Calculated properties

| formula | symmetry | case | method | remark | result |
|---|---|---|---|---|---|
| CdGaON | Pca21 | S on N's site, in equilibrium with the phases into which the crystal would decompose | r²SCAN with HSE06 band edges | further charges may be stable | formation energy at the VBM for charge state +1 -0.41 eV; formation energy at the VBM for charge state 0 1.23 eV |
| Lu3Al in contact with amorphous SiO2 | - | - | r2SCAN meta-GGA | a learned potential made the glass; the effective work function missed its lab check | unrelaxed work of separation 3.322 J m⁻² |
| VPd4Cu | Pmmm | - | r²SCAN + SOC | - | MAE density 0.038 MJ/m³; magnetocrystalline energy 0.020 meV per magnetic atom |
| Ti3VAl2 | Cmmm | - | r²SCAN + SOC | - | MAE density 0.0095 MJ/m³; magnetocrystalline energy 0.0056 meV per magnetic atom |